{"formula": "C15 Cr2Ti", "case": "sodium atom occupying a chromium lattice site, 1-in-16 replacement", "xc": "PET-OMat-S (machine-learned potential)", "substitution energy E_sub [eV]": 5.10}
{"formula": "Au5Sn", "sg": "R32", "case": "Cu substituting for Au (next to 10 Au and 2 Sn), 1 in 20", "xc": "SOGGA", "remark": "doubtful: it includes the strain energy of another functional's geometry", "substitution energy E_sub [eV]": 0.06}